1. HfZrO4 [Pc], oxygen–zirconium divacancy, on the O sublattice with 1 Hf and 2 Zr neighbours, average bond length 2.11 Å, total magnetization 0 μB for q = 0 and 1 μB for q = -1: DD-r²SCAN (remark: one charge is never the lowest (negative U)) acceptor ionization energy (-1/0) 1.82 eV, acceptor level (-1/0) below E_c 4.51 eV
2. cubic Ga3AlP4 [P-43m], B substitutional on P, ordered alloy: DD-RSH-CAM double acceptor level (-2/-1) above E_v 0.87 eV, double acceptor level (-2/-1) below E_c 1.50 eV